Simulation summary

Cr3Si-type Mo3Sn, Al incorporated on the Sn sublattice, site fraction 1/8; LDA (VWN); mean density of states in a window of roughly ±0.4 eV centred on E_F 0.576 states/eV per atom
orthorhombic Ti5In3 (space group Cmmm), Ga incorporated on the In sublattice (next to 4 In and 8 Ti), site fraction 1/12; HSE06; mean density of states in a window of roughly ±0.4 eV centred on E_F 0.735 states/eV per atom
tetragonal Rh3CuAl2 (space group P4/mmm); AM05; mean density of states in a window of roughly ±0.4 eV centred on E_F 0.611 states/eV per atom
Sr2Cu3O5 (space group Cmmm), N substituting for O (site 2 of 3), 1 in 20; vdW-DF3-opt1; mean density of states in a window of roughly ±0.4 eV centred on E_F 0.316 states/eV per atom